Computed values

compound & space group & case & method & remark & result \\
\hline
orthorhombic WMoIrRh & Pmmm, orthorhombic & manganese-on-rhodium substitution, 1 in 8 & DFT (PBEsol) & - & electronic density of states near the Fermi level (within about 0.4 eV) 0.610 states/eV per atom; spin polarization ratio near the Fermi energy -4.85 %; net spin magnetisation per cell 1.536 μ_B; maximum spin magnetic moment on a single atom 1.550 μ_B \\
rhombohedral MgMoF6 & R-3, rhombohedral & - & rev-vdW-DF2 & doubtful: the average over energy may be far from the value at the Fermi level itself, and can even change the other way & electronic density of states near the Fermi level (within about 0.4 eV) 0.504 states/eV per atom \\
cubic UW3N8 & Pm-3m, cubic & - & DFT (r2SCAN) & - & electronic density of states near the Fermi level (within about 0.4 eV) 0.512 states/eV per atom \\
monoclinic TaW3S5Te3 & Pm, monoclinic & phosphorus-on-sulfur substitution (site 2 of 5), 1 in 10 & optB88-vdW & - & electronic density of states near the Fermi level (within about 0.4 eV) 0.371 states/eV per atom \\
rhombohedral GaAlBi2 & R3m, rhombohedral & antimony-on-bismuth substitution (next to 3 Al and 1 Ga), 1 in 14 & DFT (PBEsol) & doubtful: the k-mesh, or the interpolation on it, may be too coarse & electronic density of states near the Fermi level (within about 0.4 eV) 0.105 states/eV per atom \\
rhombohedral Fe2Co3Ni2 & R3m, rhombohedral & rhodium-on-cobalt substitution (next to 9 Co and 3 Fe), 8.33% Rh & DFT (PBEsol) & - & electronic density of states near the Fermi level (within about 0.4 eV) 1.220 states/eV per atom; spin polarization ratio near the Fermi energy -39.29 %; net spin magnetisation per cell 43.36 μ_B; maximum spin magnetic moment on a single atom 2.497 μ_B \\
Nb2Pt2S4Te3Se & P1 & - & DFT (LDA) & - & electronic density of states near the Fermi level (within about 0.4 eV) 0.513 states/eV per atom \\
orthorhombic MgZn3Ga2 & Immm, orthorhombic & calcium-on-magnesium substitution, 1 in 6 & DFT (r2SCAN) & - & electronic density of states near the Fermi level (within about 0.4 eV) 0.249 states/eV per atom \\
cubic HfZrCr4 & F-43m, cubic & neutral zirconium-on-hafnium antisite, 24-atom cell & DFT (LDA) & - & electronic density of states near the Fermi level (within about 0.4 eV) 0.829 states/eV per atom \\
tetragonal Zn2Ga & I4/mmm, tetragonal & - & hybrid DFT (HSE06) & - & electronic density of states near the Fermi level (within about 0.4 eV) 0.210 states/eV per atom \\
rhombohedral Ag2RhCl6 & R-3, rhombohedral & neutral chlorine vacancy, 36-atom cell & r²SCAN+rVV10 & - & electronic density of states near the Fermi level (within about 0.4 eV) 0.665 states/eV per atom \\
fluorite-type cobalt disilicide & Fm-3m, cubic & sodium-on-silicon substitution, 1 in 16 & r²SCAN+SOC & - & electronic density of states near the Fermi level (within about 0.4 eV) 0.400 states/eV per atom \\
rhombohedral Au2Ni3Sn2 & R-3m, rhombohedral & neutral gold interstitial, 28-atom cell & DFT (r2SCAN) & - & electronic density of states near the Fermi level (within about 0.4 eV) 0.443 states/eV per atom \\
trigonal HfTa3Nb2N6 & P3m1, trigonal & neutral niobium vacancy (site 2 of 2), 48-atom cell & r²SCAN+SOC & - & electronic density of states near the Fermi level (within about 0.4 eV) 0.265 states/eV per atom \\
Pd2NiTe6 & P-31m & neutral Te vacancy, 27-atom cell & DFT (PBEsol) & - & electronic density of states near the Fermi level (within about 0.4 eV) 0.525 states/eV per atom \\
orthorhombic HfAl2Ga & F222, orthorhombic & - & BEEF-vdW & - & electronic density of states near the Fermi level (within about 0.4 eV) 0.337 states/eV per atom; formation energy referenced to the I4/mmm phases of HfGa3 and HfAl3 15.66 meV atom⁻¹ \\
IrSn2 & Fm-3m & Ti substituting for Sn, 1 in 16 & rev-vdW-DF2 & - & electronic density of states near the Fermi level (within about 0.4 eV) 0.447 states/eV per atom \\
monoclinic Nb6Si5 & C2/c, monoclinic & neutral silicon vacancy (next to 8 Nb and 2 Si), 44-atom cell & hybrid DFT (HSE06) & - & electronic density of states near the Fermi level (within about 0.4 eV) 0.416 states/eV per atom \\
tetragonal LaZnGa3 & I4mm, tetragonal & aluminum-on-gallium substitution (5-fold site), 1 in 15 & r²SCAN+SOC & - & electronic density of states near the Fermi level (within about 0.4 eV) 0.248 states/eV per atom \\
monoclinic Ti2NbCo6Pt3 & Pm, monoclinic & nickel-on-platinum substitution (next to 8 Co, 2 Nb and 2 Ti), 1 in 6 & r²SCAN+rVV10 & - & electronic density of states near the Fermi level (within about 0.4 eV) 0.497 states/eV per atom; spin polarization ratio near the Fermi energy -77.87 %; net spin magnetisation per cell 9.13 μ_B; maximum spin magnetic moment on a single atom 1.416 μ_B \\
orthorhombic Hf3ZnO & Cmcm, orthorhombic & nickel-on-zinc substitution, 1 in 6 & DFT (PBEsol) & - & electronic density of states near the Fermi level (within about 0.4 eV) 0.640 states/eV per atom \\
tetragonal Sc5Sb4Se & I4/m, tetragonal & - & hybrid DFT (HSE06) & - & electronic density of states near the Fermi level (within about 0.4 eV) 0.253 states/eV per atom \\
NbW2Mo & Fm-3m & Ta substituting for Nb, 25% Ta & LAK & - & electronic density of states near the Fermi level (within about 0.4 eV) 0.431 states/eV per atom \\
monoclinic In5GaN4As2 & Cm, monoclinic & - & DFT (PBEsol) & doubtful: it relaxed to a cell whose proportions differ from the given one's by over 8% & electronic density of states near the Fermi level (within about 0.4 eV) 0.080 states/eV per atom \\